| Crystal | Space group | Method | Remark | InP–GaP mixing energy (F-43m endmembers as reference) [meV atom⁻¹] |
|---|---|---|---|---|
| ordered In0.75Ga0.25P | P-43m | PBE+D3 | doubtful: it includes the strain energy of another functional's geometry | 12.58 |